Simulation summary

Formula & System & Functional & Remark & Thermochemical threshold energy at 0 K [eV] \\
\hline
gas-phase dissociative ionization e⁻ + Co(vtms)(CO)(NO) → Co(CO)(NO) + SiMe3(vinyl)⁺ + 2 e⁻ & vtms: vinyltrimethylsilane & ωB97M-V//ωB97X-D3(BJ) & not checked against measurements; spin-contaminated & 10.54 \\
the gas-phase ion-pair formation e⁻ + SbH2(NHtBu) → SbH(NHtBu)⁺ + H⁻ + e⁻ & - & r2SCAN-D4//ωB97X-D3(BJ) & not checked against measurements & 8.59 \\
the gas-phase dissociative ionization e⁻ + SbMe2(tBu) → SbMe(tBu) + CH3⁺ + 2 e⁻ & - & r2SCAN-D4//ωB97X-D3(BJ) & not checked against measurements & 12.45 \\
gas-phase dissociative ionization e⁻ + Ge(NMe2)3 → Ge(NMe2)2 + NMe2⁺ (rearranged) + 2 e⁻ & - & ωB97M-V//ωB97X-D3(BJ) & not checked against measurements & 6.75 \\
gas-phase dissociative ionization e⁻ + ScCl3(PMe3) → ScCl2(PMe3)⁺ + Cl + 2 e⁻ & - & r2SCAN-D4//ωB97X-D3(BJ) & not checked against measurements & 11.14 \\
gas-phase dissociative electron ionization AsH2(hmds) + e⁻ → AsH2⁺ + hmds + 2 e⁻ & hmds: bis(trimethylsilyl)amido & B2GP-PLYP-D3(BJ)//ωB97X-D3(BJ) & not checked against measurements & 12.35 \\
gas-phase dipolar dissociation e⁻ + ZrF4(PH3) → ZrF4⁻ + PH3⁺ + e⁻ & - & CCSD(T)//ωB97X-D3(BJ) & not checked against measurements & 9.65 \\
gas-phase dissociative electron attachment e⁻ + Ru(allyl)Br(CO) → Ru(allyl)Br⁻ + CO & - & CCSD(T)//ωB97X-D3(BJ) & not checked against measurements; some of this molecule's thresholds have a large triples correction & 0.22 \\
the gas-phase dissociative ionization e⁻ + RhCp(CO)(thf) → RhCp(CO)⁺ + THF + 2 e⁻ & thf: tetrahydrofuran & ωB97M-V//ωB97X-D3(BJ) & not checked against measurements & 7.72 \\
gas-phase dissociative electron attachment e⁻ + ScH(NMe2)2 → Sc(NMe2)2⁻ + H & - & PBE0-D3(BJ)//ωB97X-D3(BJ) & not checked against measurements & 2.56 \\
gas-phase dissociative ionization e⁻ + YEt2(OH) → YEt(OH) + C2H5⁺ + 2 e⁻ & - & ωB97M-V//ωB97X-D3(BJ) & not checked against measurements & 10.76 \\
gas-phase dissociative electron attachment e⁻ + NbO(OH)(OiPr)2 → NbO(OiPr)2⁻ + OH & - & r2SCAN-D4//ωB97X-D3(BJ) & not checked against measurements & 4.36 \\
gas-phase dissociative ionization e⁻ + MgCp(SMe) → MgCp + SMe⁺ (rearranged) + 2 e⁻ & - & ωB97M-V//ωB97X-D3(BJ) & not checked against measurements & 11.20 \\
the gas-phase ion-pair formation e⁻ + Zr(OMe)4 → Zr(OMe)3⁺ + OCH3⁻ + e⁻ & - & CCSD(T)//ωB97X-D3(BJ) & not checked against measurements & 9.28 \\
gas-phase dissociative electron attachment e⁻ + GaCl2(hfac) → GaCl(hfac)⁻ + Cl & hfac: hexafluoroacetylacetonato & r2SCAN-D4//ωB97X-D3(BJ) & not checked against measurements & 1.33 \\
gas-phase dissociative ionization e⁻ + Fe(C2Me2)(CO)4 → Fe(C2Me2)(CO)3 + CO⁺ + 2 e⁻ & C2Me2: 2-butyne & PBE0-D3(BJ)//ωB97X-D3(BJ) & not checked against measurements & 14.74 \\
gas-phase dissociative ionization e⁻ + Ti(OMe)4(NHMe2) → Ti(OMe)3(NHMe2) + OCH3⁺ (rearranged) + 2 e⁻ & - & r2SCAN-D4//ωB97X-D3(BJ) & not checked against measurements & 11.47 \\
electron-impact cracking of TaFCl4 gas to TaFCl3⁺ + Cl + 2e⁻ & - & CCSD(T)//ωB97X-D3(BJ) & not checked against measurements & 11.04 \\
gas-phase dissociative ionization e⁻ + Fe(CO)3(NCMe) → Fe(CO)2(NCMe)⁺ (rearranged) + CO + 2 e⁻ & NCMe: acetonitrile & r2SCAN-D4//ωB97X-D3(BJ) & not checked against measurements & 8.24 \\
Cl⁻ formation from gaseous WCl3Br2 by electron-induced ion-pair dissociation, leaving WCl2Br2⁺ & - & CCSD(T)//ωB97X-D3(BJ) & not checked against measurements; some of this molecule's thresholds have a large triples correction & 7.11 \\
gas-phase dissociative ionization e⁻ + CoCp(CO)(OH2) → Co(CO)(OH2)⁺ + Cp + 2 e⁻ & - & B2GP-PLYP-D3(BJ)//ωB97X-D3(BJ) & not checked against measurements; a ground state's spin is unsure; spin-contaminated & 8.50 \\
the gas-phase dissociative ionization e⁻ + GaF3(OMe2) → GaF3 + Me2O⁺ + 2 e⁻ & - & CCSD(T)//ωB97X-D3(BJ) & not checked against measurements & 11.28 \\
the gas-phase dissociative electron attachment e⁻ + AlCl2(iPr-amd) → AlCl(iPr-amd) + Cl⁻ & iPr-amd: N,N'-diisopropylacetamidinato & ωB97M-V//ωB97X-D3(BJ) & not checked against measurements & 1.92 \\
gas-phase dissociative electron attachment e⁻ + P(NEt2)2(OH) → P(NEt2)2⁻ + OH & - & PBE0-D3(BJ)//ωB97X-D3(BJ) & not checked against measurements & 3.48 \\